Simulation summary

- tetragonal ScHfCoZn (#99), non-spin-polarized: vdW-DF-cx density of states within about 0.4 eV of the Fermi level 0.768 states/eV per atom
- tetragonal Sc₄CuAuAg₆ (#107): HSE06 density of states within about 0.4 eV of the Fermi level 0.294 states/eV per atom
- monoclinic Cd₂SnHg₃Te₆ (#8): PBEsol density of states within about 0.4 eV of the Fermi level 0.371 states/eV per atom
- monoclinic HfZr₂VN₄ (#5): HSE06 density of states within about 0.4 eV of the Fermi level 0.198 states/eV per atom, spin polarisation near the Fermi level -12.77 %, largest spin moment on one atom 2.042 μB
- hexagonal Sc₅In₃ (#193): r2SCAN density of states within about 0.4 eV of the Fermi level 0.990 states/eV per atom
- Hf3TiC2S2 (P-6m2): r2SCAN density of states within about 0.4 eV of the Fermi level 0.231 states/eV per atom, energy relative to the P3m1 order 2.965 meV/atom
- orthorhombic Y₄BSeS₂ (#65): r²SCAN+SOC density of states within about 0.4 eV of the Fermi level 0.269 states/eV per atom
- monoclinic ordered Hf₀.₅Ti₀.₅CoB₃ (#12): OFR2 density of states within about 0.4 eV of the Fermi level 0.256 states/eV per atom